GGA-PBEsol predicts that Cd at the Cu position (Cd_Cu) in CuInTe2 in Pmn21 (1 in 8) (remark: doubtful) has a ΔE_sub of -0.05 eV.
HSE06 hybrid DFT predicts that a (101) slab of V4WIr5 in P4/mmm (10.8 Å film) has a calculated band gap E_g of 0.00 eV.
LAK gives a neutral F vacancy (4-fold site) in Li2BF5 in I41/amd (32-atom cell) a total spin moment per cell of 1 μ_B and a maximum atom-resolved spin moment of 0.038 μ_B.
r2SCANh gives N at the O position (N_O) (site 2 of 2) in Mg5VO6 in C2/m (1 in 18) a calculated largest gap near E_F of 1.440 eV, a calculated electronic gap between occupied and empty levels of 1.440 eV, a total spin moment per cell of 8 μ_B and a maximum atom-resolved spin moment of 2.386 μ_B.
GGA-PBEsol gives BaMg2PtAu in I4mm a calculated band gap E_g of 0.00 eV.
GGA-PBEsol predicts that S at the Cl position (S_Cl) in CaYO2Cl in C2/m (1 in 6) has a total spin moment per cell of 1 μ_B and a maximum atom-resolved spin moment of 0.519 μ_B.
MS2 gives Ti4Bi3Sb in R3 (remark: doubtful: it includes the strain energy of another functional's geometry) a ΔE_mix vs. P213 TiBi and P213 TiSb of 4.515 meV per atom.
HSE06 hybrid DFT gives Nb4WSi3 in I4/mcm a N(E) within ~0.4 eV of E_F of 0.454 states/eV per atom.
HISS predicts that Ge at the As position (Ge_As) in Sc8CAs3S3 in R-3m (1 in 6) has a N(E) within ~0.4 eV of E_F of 0.396 states/eV per atom.
r2SCAN meta-GGA predicts that Pb at the Ga position (Pb_Ga) (site 2 of 2) in Ga3AlAs2Sb2 in C2 (1 in 12) has a lattice constant a of 13.28 Å, a b-axis length of 5.970 Å, a c of 5.961 Å, a ⟨d⟩ from the doped site to its 4 NNs of 2.839 Å and a change in cell volume per atom of 2.637 %.
HSE06 hybrid DFT predicts that a film, in (110) orientation, of La8PtAu2 (about 10 Å thick (on the ordered crystal's own axes), with Y for the outermost La) has a N(E) within ~0.2 eV of E_F of 0.953 states/eV per atom.
HSEsol gives stannite-type Cu2CdSiTe4 a calculated largest gap near E_F of 1.322 eV and a calculated electronic gap between occupied and empty levels of 1.322 eV.
r2SCAN+D3(BJ) predicts that TiMo3S6Se2 in Pm has a N(E) within ~0.4 eV of E_F of 0.291 states/eV per atom.
r2SCAN meta-GGA gives a neutral Fe antisite on the Nb site (Fe_Nb) in Nb2V3Fe in P63/mmc (36-atom cell) a N(E) within ~0.4 eV of E_F of 0.819 states/eV per atom, a spin polarization near the Fermi level of 23.06 %, a total spin moment per cell of 8.367 μ_B and a maximum atom-resolved spin moment of 3.256 μ_B.
r2SCAN meta-GGA predicts that the neutral P vacancy (V_P) in Ba4SnP in P4/mmm (24-atom cell) has a N(E) within ~0.4 eV of E_F of 0.605 states/eV per atom.
r2SCAN meta-GGA predicts that a (010) slab of Ga2Al3As4Sb in Imm2 (8.2 Å film) has a surface formation energy of 0.74 J/m^2.